trigonal Ni7CoNb4 (P-3m1)
functional: r²SCAN
remark: doubtful: it includes the strain energy of another functional's geometry
enthalpy of mixing ΔH_mix from the P63/mmc end members NbCo2 and NbNi2: 15.00 meV per atom